Calculated properties

When a Ga atom (bonded to 5 O at 1.85 to 2.05 Å) in amorphous Ga-Zn oxide (Ga:Zn = 1:1) (defect-free, quenched sample 8) is calculated with r²SCAN (remark: such values missed their lab check; a learned potential made the glass), the ⁷¹Ga quadrupole coupling C_Q (eQV_zz/h) is 9.5 MHz and the asymmetry ηQ of the quadrupole coupling tensor is 0.10.

We ran HSE06 on r2SCAN geometries on a Zn atom (bonded to 5 O; 2.81 Å from the defect) at an O vacancy holding two H (charge +2; as one H on metal and a hydroxyl; the missing O was bonded to 2 Ga and 1 Zn; nearest metals Ga at 1.7 Å, Zn at 2.1 Å, Ga at 2.9 Å, Ga at 3.1 Å and Zn at 3.3 Å) in amorphous In-Ga-Zn oxide (In:Ga:Zn = 1:2:1) (remark: such values missed their lab check; a learned potential made the glass; includes a lasting rearrangement of the glass) and found that its ⁶⁷Zn quadrupolar coupling constant C_Q is -7.7 MHz.

When In migration by the vacancy mechanism in OsAl (Pm-3m) (on Al's site, paired with a vacancy of Al) is calculated with r²SCAN (remark: this method missed its lab check; an upper bound), the Q at fixed vacancy concentration is 3.77 eV.

When the sixth intermediate in the aqueous cleavage of the Si-N bond of Si(NH2)2-NH in the ring Si(NH2)2NH(SiH2NH)3 (a cluster model of silicon nitride) by water (helped by H3PO4) (3 further explicit waters, etchant at 1 mol/L, associative path; at this point: adduct) is calculated with B3LYP-D4/C-PCM, the Si–N_LG distance (LG: leaving group) is 1.855 Å, the Si-O bond length (entering group) is 1.636 Å and the angle between the newly bound group and the leaving group at the reaction center is 114 °.